Computed values

* adsorbate-free Ge(001)-(2×1), reaction C2H4(g) → C2H4* (addition to dangling bonds; one C atom bonds to each site) at the two atoms of one dimer (bare Ge and bare Ge), 2.56 nm² slab cell: r²SCAN+rVV10 shorter of the two new C-Ge bond distances in the product 2.02 Å, bond length d_C–Ge in the reaction product (longer of two new bonds) 2.03 Å
* adsorbate-free Si(001)-(2×1), reaction C2H2(g) → C2H2* (addition to dangling bonds; one C atom bonds to each site) at the two atoms of one dimer (bare Ge and bare Ge), 2.36 nm² slab cell: r²SCAN+rVV10 shorter of the two new C-Ge bond distances in the product 1.97 Å, bond length d_C–Ge in the reaction product (longer of two new bonds) 1.99 Å